Computed values

Task: estimate the DFT-PBEsol result for neutral Li at an interstitial site (Liᵢ) in In₂Ga₅Sb₇ in P1 (28-atom supercell).
Answer: calculated gap between the highest occupied and lowest unoccupied levels 0.000 eV